Calculated properties

We ran DFT (PBEsol) on a neutral Sb-on-In antisite in In2Ga4P3Sb3 [Pmm2] (24-atom cell) and found that its average DOS within approximately ±0.4 eV of the Fermi level is 0.181 states/eV per atom. When ordered HfGe0.5Si0.5O4 [I-4, no. 82] is calculated with DFT (PBE) (remark: doubtful), the length of lattice vector c is 10.56 Å. When the (10-10) surface of GaAl5N6 [P31m] (9.4 Å film) is calculated with DFT (PBE), the IP is 5.83 eV. We ran DFT (PBE) on a freestanding sheet of Al3BN4 (remark: doubtful: the cell and its end members may not have kept one structure) and found that its ΔE_mix vs. isostructural 2D BN and 2D AlN is 193.8 meV atom⁻¹. When a neutral Sb vacancy (next to 3 Se and 3 Te) in GeSb2Se2Te2 [R3m] (28-atom cell) is calculated with rev-vdW-DF2, the mean outward relaxation of the nearest neighbours around the defect is -0.039 Å and the largest displacement magnitude among host-lattice atoms is 0.189 Å. We ran rev-vdW-DF2 on the (110) surface of Ti2RuCu [P4/mmm] (8.6 Å film) (remark: doubtful: it includes the strain energy of another functional's geometry) and found that its surface formation energy is 2.16 J/m². When the Co-Ag compound CoAg [P4/mmm, no. 123] is calculated with r2SCAN+rVV10 (remark: doubtful: it includes the strain energy of another functional's geometry), the mixing energy relative to Ag and Co in the Fm-3m structure is 451.5 meV atom⁻¹. We ran DFT (LDA) on the ruthenium iron chloride RuFeCl6 [R3, no. 146] (remark: doubtful: it includes the strain energy of another functional's geometry) and found that its ΔHf is -0.81 eV/atom.